Simulation summary

| Formula | Case | Theory | Remark | Result |
|---|---|---|---|---|
| bare a-InGaZnO4 | reaction SiCl4 → SiCl3* + Cl* (dissociative adsorption), in-plane supercell area of 1.16 nm² | r2SCAN+rVV10 | one patch of a glass that a learned potential made | d_Si–O (newly formed bond, final state) 1.60 Å; d_Cl–Zn (newly formed bond, final state) 2.30 Å |
| OH-terminated α-cristobalite SiO2(101) with 4.9 OH nm⁻² as single silanols | reaction O-SiH(OH)2* + H2O → O-Si(OH)3* + H2 (co-reactant's ligand exchange; following O-H* + SiH(NMe2)3 → O-SiH(NMe2)2* + HNMe2 and then O-SiH(NMe2)2* + H2O → O-SiH(NMe2)(OH)* + HNMe2 and then O-SiH(NMe2)(OH)* + H2O → O-SiH(OH)2* + HNMe2; the grafted Si is bonded to one O of the surface), in-plane supercell area of 1.63 nm² | r2SCAN+rVV10 | - | d_Si–O (newly formed bond, final state) 1.63 Å; d_H–O (newly formed bond, final state) 0.98 Å |
| a-Si2N2O slab carrying 1.7 NH2, 3.4 OH and 3.4 NH per nm² of surface | etch step (*NH)(*O)Si(OH)2 + H2O(g) + H2O(g) → (*O)Si(OH)3 + *NH2 + H2O(g) (H2O breaking the Si-N back bond, with a second H2O as the proton's relay; once the site has reacted with 1 H2O), reacting Si initially has nearest neighbors O at 1.62, 1.63 and 1.66 Å and N at 1.71 Å and loses its bond to the one at 1.71 Å, 1.18 nm² cell | r2SCAN+rVV10 | its edge-sharing tetrahedra may be unusually reactive; one patch of a glass that a learned potential made; one site of one small amorphous model; the surface is metastable, as it has a lower form | bond length d_Si–O in the product for the bond formed in the reaction 1.62 Å; bond length d_N–H in the product for the bond formed in the reaction 1.02 Å |
| hydroxylated monoclinic HfO2(-111) surface bearing 2.3 terminal OH and 2.3 bridging OH per nm² | reaction O-H* + O-SiH2(NEt2)* → (O)2SiH2* + HNEt2 (later ligand exchange; following O-H* + SiH2(NEt2)2 → O-SiH2(NEt2)* + HNEt2; the grafted Si is bonded to one O of the surface), in-plane supercell area of 1.31 nm² | r2SCAN+rVV10 | other bonds change too | d_Si–O (newly formed bond, final state) 1.67 Å |